First-principles data

When an O vacancy with added H near the interface of amorphous Al2O3 on ZnO(11-20) (0.5 Å into the ZnO from interface 1) is calculated with TASK (remark: one site in one model; the passivant doesn't stay bonded at the defect; its depth differs with its charge; the same calculation in HSE06 missed its lab check), the ε(+3/+1) − E_VBM, ZnO is 1.01 eV.